CsKMgPb (P21/m) was studied in r²SCAN, where its cell parameter a equals 7.129 Å, its unit-cell edge length b equals 6.661 Å, its cell length c equals 7.760 Å, its ρ equals 3.779 g/cm3, its mean NN distance equals 3.368 Å and its β (conventional cell) equals 105.8 °.